DFT results

DFT (r2SCAN) gives the dilute limit of W doping in hexagonal TaSi₂ a heat of solution of tungsten on the tantalum sublattice of -0.64 eV, an E_sol(W_Ta) at the solubility limit of 0.29 eV, a W_Ta defect relaxation volume ΔV_rel of -3.2 Å3 and a binding energy E_bind of the W–vacancy pair (W on the Ta sublattice) of 0.22 eV.